First-principles data

PBE0-D3(BJ)//ωB97X-D3(BJ) run on gas-phase DEA channel SnH2(OH) + e⁻ → SnH2⁻ + OH (remark: not checked against measurements) finished: thermochemical threshold at 0 K = 1.48 eV
B2GP-PLYP-D3(BJ)//ωB97X-D3(BJ) run on gas-phase dissociative ionization e⁻ + AlH(OSiMe3) → Al(OSiMe3)⁺ + H + 2 e⁻ (remark: not checked against measurements) finished: thermochemical threshold at 0 K = 9.86 eV
r2SCAN-D4//ωB97X-D3(BJ) run on gas-phase dissociative ionization e⁻ + MoCpH2 → MoCpH + H⁺ + 2 e⁻ (remark: not checked against measurements; a ground state's spin is unsure) finished: thermochemical threshold at 0 K = 16.43 eV
B2GP-PLYP-D3(BJ)//ωB97X-D3(BJ) run on RuCl(OH) + Cl⁺ + 2e⁻ channel in the electron ionization of gas-phase RuCl2(OH) (remark: not checked against measurements; a ground state's spin is unsure) finished: thermochemical threshold at 0 K = 15.49 eV
PBE0-D3(BJ)//ωB97X-D3(BJ) run on the gas-phase ion-pair formation e⁻ + ReBr2 → ReBr⁺ + Br⁻ + e⁻ (remark: not checked against measurements) finished: thermochemical threshold at 0 K = 8.45 eV
ωB97M-V//ωB97X-D3(BJ) run on gas-phase dissociative ionization e⁻ + BMe2(NMe3) → BMe(NMe3)⁺ + CH3 + 2 e⁻ (remark: not checked against measurements) finished: thermochemical threshold at 0 K = 8.92 eV
B2GP-PLYP-D3(BJ)//ωB97X-D3(BJ) run on LaCl(NCO)⁺ + Cl + 2e⁻ channel in electron ionization of gaseous LaCl2(NCO) (remark: not checked against measurements) finished: thermochemical threshold at 0 K = 11.09 eV
ωB97M-V//ωB97X-D3(BJ) run on gas-phase dissociative electron attachment e⁻ + HfCl4(OMe2) → HfCl4⁻ + Me2O (remark: not checked against measurements) finished: thermochemical threshold at 0 K = -0.39 eV
r2SCAN-D4//ωB97X-D3(BJ) run on gas-phase ion-pair formation e⁻ + HtBu-amd → (CH3)3CNHC(CH2)NC(CH3)3⁺ (rearranged) + H⁻ + e⁻, parent molecule: N,N'-di-tert-butylacetamidine (remark: not checked against measurements) finished: thermochemical threshold at 0 K = 9.06 eV
r2SCAN-D4//ωB97X-D3(BJ) run on the gas-phase ion-pair formation e⁻ + Zr(OiPr)4 → Zr(OiPr)3⁺ + OiPr⁻ + e⁻ (remark: not checked against measurements) finished: thermochemical threshold at 0 K = 8.63 eV
ωB97M-V//ωB97X-D3(BJ) run on the gas-phase dissociative ionization e⁻ + Pb(OH)3 → Pb(OH)2⁺ + OH + 2 e⁻ (remark: not checked against measurements) finished: thermochemical threshold at 0 K = 10.39 eV
ωB97M-V//ωB97X-D3(BJ) run on gas-phase dissociative electron attachment e⁻ + InMe(AsH3) → InMe⁻ + AsH3 (remark: not checked against measurements) finished: thermochemical threshold at 0 K = 0.00 eV